DFT results

crystal, functional, remark, result
breakdown of CH3C(CH2)(CH3)NH2 already adsorbed on N/Ti-terminated TiN(100) into CH3C(CH2)CH3* and NH2*, optB88-vdW//rev-vdW-DF2, the same calculation in rev-vdW-DF2 missed its lab check, "intrinsic activation energy of the surface step, from the adsorbed reactant 0.81 eV"
H–N bond scission of NH* to H* + N* over Ru(0001), RPBE//rev-vdW-DF2, -, "intrinsic activation energy of the surface step, from the adsorbed reactant 1.09 eV"
bond scission of adsorbed RuCl2(CO)2 that gives RuCl2(CO)* and CO* on the Al-terminated (100) surface of RuAl, r2SCAN+rVV10//rev-vdW-DF2, the same calculation in rev-vdW-DF2 missed its lab check, "intrinsic activation energy of the surface step, from the adsorbed reactant 1.55 eV"
the reaction CHC* → CH* + C* on Ni(111), rev-vdW-DF2, this method missed its lab check, "intrinsic activation energy of the surface step, from the adsorbed reactant 1.30 eV"
the reaction SiHCl3* → SiCl3* + H* on Ru/Si-terminated CsCl-type RuSi(110), RPBE//rev-vdW-DF2, "the path may rise further; it probably has a faster way to split; only an estimate, as no saddle converged; the reactant is unbound in this method, so this means little; the top lies below the separated reactants or products", "intrinsic activation energy of the surface step, from the adsorbed reactant -0.16 eV"
elementary step cyclo[CH(SiCl)CHCHCHCH]_ads → cyclo[CH(Si)CHCHCHCH]_ads + Cl_ads at the Si-terminated NiSi2(111) surface, RPBE//rev-vdW-DF2, -, "intrinsic activation energy of the surface step, from the adsorbed reactant 0.57 eV"
the reaction SiH2Cl2* → SiHCl2* + H* on Si-terminated tetragonal WSi2(112), r2SCAN+rVV10//rev-vdW-DF2, the same calculation in rev-vdW-DF2 missed its lab check, "intrinsic activation energy of the surface step, from the adsorbed reactant 0.30 eV; saddle-point energy with respect to the gaseous reactant -0.09 eV"
formation of cyclo[C(CHCH2)CHCHCHCH]* and H* from cyclo[C(CH2CH2)CHCHCHCH]* on the Mo(110) facet, r2SCAN+rVV10//rev-vdW-DF2, the same calculation in rev-vdW-DF2 missed its lab check, "intrinsic activation energy of the surface step, from the adsorbed reactant 0.11 eV"
Si–I bond scission in SiI* to give Si* and I* on Co/Si-terminated CoSi(100), RPBE//rev-vdW-DF2, -, "intrinsic activation energy of the surface step, from the adsorbed reactant 0.16 eV"
"Si3H8_ad → SiH3SiH2SiH2_ad + H_ad on δ-Ni2Si (100) (Ni-terminated, axes b < a < c)", rev-vdW-DF2, "this method missed its lab check; an adsorbate has partly split; the barrier may be too low, as DFT didn't follow the whole path; it probably has a faster way to split", "intrinsic activation energy of the surface step, from the adsorbed reactant 0.02 eV"
decomposition of adsorbed SiH2F to adsorbed SiHF and adsorbed H on the silicon-terminated (10-11) face of hexagonal MoSi2, rev-vdW-DF2, this method missed its lab check; the surface itself rearranges; a pose with a barely broken bond is lower, "intrinsic activation energy of the surface step, from the adsorbed reactant 0.02 eV"
elementary step CCHCH2CHCCHCH2CO* + * → CCHCH2CHCCCH2CO* + H* on Ir(111), RPBE//rev-vdW-DF2, -, "intrinsic activation energy of the surface step, from the adsorbed reactant 0.52 eV"
the reaction CH2NH* → CHNH* + H* on Si-terminated ZrSi2(021) (axes c < a < b), RPBE//rev-vdW-DF2, -, "intrinsic activation energy of the surface step, from the adsorbed reactant 1.04 eV; saddle-point energy with respect to the gaseous reactant -0.13 eV"
elementary step Sc(C2H5)Br2* → Sc(C2H4)Br2* + H* at the Al/Sc-terminated (111) surface of Al3Sc, RPBE//rev-vdW-DF2, "the barrier may be too low, as DFT didn't follow the whole path", "intrinsic activation energy of the surface step, from the adsorbed reactant 0.80 eV"
the reaction BCl2* → BCl* + Cl* on Cu(111), optB88-vdW//rev-vdW-DF2, the same calculation in rev-vdW-DF2 missed its lab check, "intrinsic activation energy of the surface step, from the adsorbed reactant 0.26 eV"
"Ta(NH2)(HI)I2* → Ta(NH2)I2* + HI* on TaN(10-11) (ε phase, N-term.)", RPBE//rev-vdW-DF2, the saddle is mainly another motion than the bond's breaking; further bonds break past the saddle, "intrinsic activation energy of the surface step, from the adsorbed reactant 0.11 eV"